r2SCAN gives Ba2MgZn5 in P1 a mean net atomic charge of Ba from Bader analysis of 1.13 e, a mean net atomic charge of Mg from Bader analysis of 1.10 e and a mean net atomic charge of Zn from Bader analysis of -0.67 e.

r2SCAN predicts that LaRhAl in Pnma has a mean net atomic charge of La from Bader analysis of 1.30 e, a mean net atomic charge of Rh from Bader analysis of -2.23 e and a mean net atomic charge of Al from Bader analysis of 0.93 e.

r2SCAN gives Rh$_3$Zn$_3$Ga in Cmmm a mean net atomic charge of Rh from Bader analysis of -0.59 e, a mean net atomic charge of Zn from Bader analysis of 0.41 e and a mean net atomic charge of Ga from Bader analysis of 0.53 e.

r2SCAN predicts that NaSnBrF$_2$ in P2$_1$/m has a mean net atomic charge of Na from Bader analysis of 0.90 e, a mean net atomic charge of Sn from Bader analysis of 1.49 e, a mean net atomic charge of Br from Bader analysis of -0.75 e and a mean net atomic charge of F from Bader analysis of -0.82 e.

r2SCAN+U+rVV10 gives Cs3NiCl7 in P4/mbm a mean net atomic charge of Cs from Bader analysis of 0.87 e, a mean net atomic charge of Ni from Bader analysis of 1.14 e and a mean net atomic charge of Cl from Bader analysis of -0.54 e.

r2SCAN gives BaZn$_2$F$_7$ in P2$_1$/c a mean net atomic charge of Ba from Bader analysis of 1.77 e, a mean net atomic charge of Zn from Bader analysis of 1.64 e and a mean net atomic charge of F from Bader analysis of -0.72 e.

r2SCAN predicts that Zr$_2$Ti$_3$Nb$_2$ in C2/m has a mean net atomic charge of Zr from Bader analysis of 0.47 e, a mean net atomic charge of Ti from Bader analysis of 0.58 e and a mean net atomic charge of Nb from Bader analysis of -1.33 e.

r2SCAN predicts that LaHgSi in Cmcm has a mean net atomic charge of La from Bader analysis of 1.43 e, a mean net atomic charge of Hg from Bader analysis of -0.52 e and a mean net atomic charge of Si from Bader analysis of -0.90 e.

r2SCAN+rVV10 gives NaTaCl$_6$ in P2$_1$/c a mean net atomic charge of Na from Bader analysis of 0.89 e, a mean net atomic charge of Ta from Bader analysis of 2.61 e and a mean net atomic charge of Cl from Bader analysis of -0.58 e.

r2SCAN+U gives CoF$_2$ in Pnma a mean net atomic charge of Co from Bader analysis of 1.55 e and a mean net atomic charge of F from Bader analysis of -0.78 e.

r2SCAN+U predicts that DyFeGe2O7 in C2/m has a mean net atomic charge of Dy from Bader analysis of 2.27 e, a mean net atomic charge of Fe from Bader analysis of 1.98 e, a mean net atomic charge of Ge from Bader analysis of 2.50 e and a mean net atomic charge of O from Bader analysis of -1.32 e.

r2SCAN+rVV10 gives ordered Rb0.5Na0.5CaI3 in R3 a mean net atomic charge of Rb from Bader analysis of 0.83 e, a mean net atomic charge of Na from Bader analysis of 0.88 e, a mean net atomic charge of Ca from Bader analysis of 1.53 e and a mean net atomic charge of I from Bader analysis of -0.80 e.

r2SCAN+rVV10 gives La4OsPtBr2 in P2/m a mean net atomic charge of La from Bader analysis of 1.41 e, a mean net atomic charge of Os from Bader analysis of -2.05 e, a mean net atomic charge of Pt from Bader analysis of -1.90 e and a mean net atomic charge of Br from Bader analysis of -0.85 e.

r2SCAN+rVV10 predicts that C15H15N3O2S in P-1 has a mean net atomic charge of C from Bader analysis of 0.21 e, a mean net atomic charge of H from Bader analysis of 0.15 e, a mean net atomic charge of O from Bader analysis of -1.18 e, a mean net atomic charge of N from Bader analysis of -1.01 e and a mean net atomic charge of S from Bader analysis of -0.07 e.

r2SCAN gives Mg$_2$Pd$_4$AuBi in R$\bar{3}$m a mean net atomic charge of Mg from Bader analysis of 1.61 e, a mean net atomic charge of Pd from Bader analysis of -0.71 e, a mean net atomic charge of Au from Bader analysis of -0.57 e and a mean net atomic charge of Bi from Bader analysis of 0.21 e.

r2SCAN+rVV10 gives La3BiTe2 in Immm a mean net atomic charge of La from Bader analysis of 1.52 e, a mean net atomic charge of Bi from Bader analysis of -1.65 e and a mean net atomic charge of Te from Bader analysis of -1.45 e.